HCOOH/Si0.5Ge0.5(100)-p(2×2), bare surface, buckled dimers, not dissociated, surface concentration 0.82E14 cm-2 by ωB97M-V//r2SCAN+rVV10 (remark: the same calculation in r2SCAN+rVV10 missed its lab check; one random arrangement of the alloy) → ΔE_ads (negative means binding) -1.24 eV